Simulation summary

DFT (LDA) predicts that NaFeO2 (R-3m) (+1.6% uniaxial strain along [0001], other dimensions held) has a density of states within about 0.2 eV of the Fermi energy of 0.886 states/eV per atom, an average Fermi velocity of 0.497 10⁵ m/s, a spin polarization P close to the Fermi level of -100 %, a largest local magnetic moment (spin contribution) of 0.853 μB, a strain energy of 1.854 meV/atom and a σ (uniaxial, tension positive) of 3.863 GPa. As measured, unstrained NaFeO2 (β, Pna21) has an ordered moment of 4.2 μB (for Fe, 290 K).

PW91 predicts that 4H-Ag (P63/mmc) (+4.5% shear strain between [1-100] and [0001]) has a density of states within about 0.2 eV of the Fermi energy of 0.274 states/eV per atom and an average Fermi velocity of 13.16 10⁵ m/s.

DFT-PBE gives WTiSi2 (P-6m2, hexagonal) a density of states within about 0.2 eV of the Fermi energy of 0.436 states/eV per atom and an average Fermi velocity of 4.436 10⁵ m/s.

LDA+SOC gives ordered Al0.5In0.5As (P4/mmm, tetragonal) a density of states within about 0.2 eV of the Fermi energy of 0.358 states/eV per atom and an average Fermi velocity of 9.278 10⁵ m/s.